{"compound": "Ba3Tl2O6", "space_group": "No. 139", "method": "AM05", "remark": "doubtful: it includes the strain energy of another functional's geometry", "heat of formation [eV/atom]": -1.69}
{"compound": "Gd2Cr15Fe2", "space_group": "No. 166", "method": "PBE+U", "mean atomic volume [Å^3/atom]": 13.7}
{"compound": "C23H12F3NO6Se4", "space_group": "No. 2", "method": "DSH", "theoretical band gap [eV]": 2.88}
{"compound": "SnPbGe2", "space_group": "Pmc21", "method": "PBEsol+D3(BJ)", "heat of formation [eV/atom]": 0.21}
{"compound": "Au2SnBi", "space_group": "No. 8", "method": "rMS-RPBEl", "remark": "doubtful", "N(E) within ~0.4 eV of E_F [states/eV per atom]": 0.381}
{"compound": "Y4SnPTe2", "space_group": "No. 74", "system": "ordering with C2/m symmetry, 46% of pairs unlike", "method": "hybrid DFT (HSE06)", "N(E) within ~0.4 eV of E_F [states/eV per atom]": 0.268}
{"compound": "BiSbTe3", "system": "sheet, +4% uniaxial strain along a shortest lattice vector", "method": "DFT (PBEsol)", "hole effective mass (harmonic mean over directions) [mₑ]": 0.373, "strain-induced change in total energy [meV/atom]": 8.045, "2D uniaxial stress σ (positive in tension) [N/m]": 2.043}
{"compound": "Tl2Te", "space_group": "No. 164", "system": "(0001) in-plane biaxial strain of +4.5%, no out-of-plane cell relaxation", "method": "DFT (r2SCAN)", "remark": "doubtful: two programs disagree under PBEsol", "strain-induced change in total energy [meV/atom]": 20.36}